{"compound": "GaAlN2", "space_group": "Pmc21", "method": "PBE0@PBE", "calculated bandgap energy [eV]": 5.0}
{"compound": "IrCoSi2", "space_group": "P21", "method": "DFT-PBEsol", "calculated bandgap energy [eV]": 0.0}
{"compound": "MoWS₄", "system": "2D sheet", "method": "DFT-PBE", "calculated bandgap energy [eV]": 1.8}
{"compound": "GaP", "system": "(110) slab, 15.4 Å film", "method": "DFT-PBE", "calculated bandgap energy [eV]": 1.2, "expt.": "bulk GaP (F-43m): band gap = 2.26 eV (approximate)"}
{"compound": "wurtzite SnC", "space_group": "P63mc", "method": "DFT-HSE06", "calculated bandgap energy [eV]": 1.8}
{"compound": "B2 KCl", "space_group": "No. 221", "system": "(110) slab, 8.1 Å film", "method": "DFT-PBE", "calculated bandgap energy [eV]": 4.1, "expt.": "bulk KCl (Fm-3m): band gap = 8.69 eV (ambient conditions)"}
{"compound": "Li₆CdBr₈", "space_group": "No. 225", "method": "PBE+D3(BJ)", "calculated bandgap energy [eV]": 3.3}
{"compound": "Cd₂Mg₃Hg₅S₈TeSe", "space_group": "No. 6", "method": "DFT-PBEsol", "calculated bandgap energy [eV]": 0.0}